Computed values

Compound; Case; Method; Closest O(ads)–Ru(surf) contact [Å]; d(C–H) in the adsorbate [Å]; d(C–O) in the adsorbate [Å]
adsorbed CH₃O on the ruthenium (0001) surface already bearing 1.9 methylcyclopentadienyl groups per square nanometer; 1.59 nm² cell; rev-vdW-DF2; 2.15; 1.10; 1.42